{"formula": "sylvite (KCl)", "xc": "DFT (PBE)", "compression modulus [GPa]": 16, "observed": "bulk modulus = 17.4 GPa (NaCl structure, 298 K, adiabatic)"}
{"formula": "zinc-blende InP", "sg": "F-43m", "xc": "r2SCAN meta-GGA", "compression modulus [GPa]": 69, "observed": "bulk modulus = 71 GPa (cubic)"}
{"formula": "Co₂PtNi", "sg": "P4/mmm, tetragonal", "xc": "SevenNet-l3i5 (machine-learned potential)", "compression modulus [GPa]": 226}
{"formula": "TaPt₂Si₃", "sg": "Pmc2₁, orthorhombic", "xc": "PET-OMat-S (machine-learned potential)", "compression modulus [GPa]": 171}
{"formula": "L12 TaCo₃", "xc": "DFT (PBEsol)", "compression modulus [GPa]": 274}
{"formula": "ordered AgTa₀.₅Nb₀.₅O₃", "sg": "Amm2, orthorhombic", "xc": "SevenNet-0 (machine-learned potential)", "compression modulus [GPa]": 65}
{"formula": "Co₃Cu", "sg": "P6̄m2, hexagonal", "xc": "PET-OMat-S (machine-learned potential)", "compression modulus [GPa]": 172}
{"formula": "SnCdSeTe", "sg": "Pm, monoclinic", "xc": "DFT-LDA", "compression modulus [GPa]": 45}
{"formula": "ordered Ba₀.₅Sr₀.₅In₂Sb₂", "sg": "P3̄m1, trigonal", "xc": "PET-OMat-S (machine-learned potential)", "compression modulus [GPa]": 34}
{"formula": "Zn5S3Te2", "sg": "R3m", "xc": "Stillinger-Weber (force field)", "compression modulus [GPa]": 102}
{"formula": "ordered In₀.₆Al₀.₄As₀.₆Sb₀.₄", "sg": "R3m, rhombohedral", "xc": "PET-OMat-S (machine-learned potential)", "compression modulus [GPa]": 47}
{"formula": "ZrTiS4", "sg": "P-3m1", "xc": "PBE+D3(BJ)", "compression modulus [GPa]": 41}